{"compound": "wurtzite SiC", "system": "(112̄0) face, 7.7 Å thick hydrogen-passivated film", "method": "DFT (PBE)", "electron affinity [eV]": 2.07}
{"compound": "GeSi₄C", "space_group": "Imm2", "system": "(010) face, 7.3 Å slab", "method": "DFT (PBEsol)", "work function [eV]": 4.81}
{"compound": "intermetallic Ni₃Al₄", "space_group": "C2/m", "system": "(001) face, 13.6 Å slab", "method": "DFT-LDA", "density of states within about 0.2 eV of the Fermi level [states/eV per atom]": 0.526}
{"compound": "CoNiTi2O6", "space_group": "R3", "method": "DFT (PBEsol)", "remark": "not the ground state", "largest spin moment on one atom [μB]": 2.381, "energy of mixing from CoTiO3 and NiTiO3 in the R-3 structure [meV/atom]": 14.26}
{"compound": "intermetallic Ti₂FeCo", "space_group": "P4/mmm", "method": "r2SCAN meta-GGA", "remark": "doubtful", "density of states within about 0.4 eV of the Fermi level [states/eV per atom]": 0.515, "spin polarisation near the Fermi level [%]": 42.08, "largest spin moment on one atom [μB]": 1.424}
{"compound": "L12 MnNi3", "space_group": "Pm-3m", "system": "neutral C interstitial, 32-atom cell", "method": "DFT (PBEsol)", "remark": "doubtful", "density of states within about 0.4 eV of the Fermi level [states/eV per atom]": 0.860, "spin polarisation near the Fermi level [%]": 16.76}
{"compound": "platinum telluride PtTe", "space_group": "R3̄m", "method": "r2SCAN meta-GGA", "density of states within about 0.2 eV of the Fermi level [states/eV per atom]": 0.458, "mean Fermi velocity [10⁵ m/s]": 8.557}
{"compound": "intermetallic NaSn₅", "space_group": "P4̄2₁m", "system": "W dopant on a Na site (W_Na), site fraction 1/4", "method": "r2SCAN meta-GGA", "density of states within about 0.4 eV of the Fermi level [states/eV per atom]": 0.360}
{"compound": "matlockite-type SrFCl", "system": "O dopant on a F site (O_F), x_O = 12.5%", "method": "vdW-DF-C09", "net spin moment of the cell [μB]": 1, "largest spin moment on one atom [μB]": 0.756}
{"compound": "GaAl₂PAs₂", "space_group": "Imm2", "system": "(100) face, 5.9 Å slab", "method": "DFT (PBEsol)", "surface energy [J/m²]": 0.87}
{"compound": "ordered In₀.₅Al₀.₅GaO₃", "space_group": "Cm", "system": "neutral O vacancy defect (Vac_O) (site 2 of 6), 30-atom cell, μi = μi(pure element)", "method": "DFT (PBEsol)", "formation energy [eV]": 2.96}
{"compound": "Ag", "space_group": "Fm3̄m", "system": "(111) face, 12.0 Å slab", "method": "DFT (PBEsol)", "work function [eV]": 4.62, "experimental value": "work function 4.5 eV (single crystal, (111) face, 298 K, UPS secondary electron cutoff)"}
{"compound": "ordered Ge₀.₅Si₀.₅O₂", "space_group": "P2₁/c", "system": "(010) face, 6.5 Å slab", "method": "DFT-LDA", "computed band gap [eV]": 2.87}
{"compound": "sodium lithium selenide NaLiSe", "space_group": "F4̄3m", "method": "DFT (PBEsol)", "electron effective mass [electron masses]": 0.25}
{"compound": "titanium nickel silicide TiNiSi₂", "space_group": "P4/mmm", "system": "neutral Si vacancy defect (Vac_Si) (site 2 of 2), 32-atom cell, μi = μi(pure element)", "method": "DFT (PBEsol)", "formation energy [eV]": -0.34}
{"compound": "ordered W₀.₅Mo₀.₅SeTe", "space_group": "P3m1", "system": "Sb dopant on a Te site (Sb_Te) (next to 3 Mo), site fraction 1/8", "method": "SCAN", "computed widest gap near the Fermi level [eV]": 0.465, "computed gap between filled and empty levels [eV]": 0.000}